| crystal | symmetry | system | theory | calculated electronic band gap [eV] |
|---|---|---|---|---|
| hexagonal ordered Ti₂Al₀.₅Ga₀.₅O | P6̄m2 | 1/1 superlattice | hybrid DFT (HSE06) | 0.00 |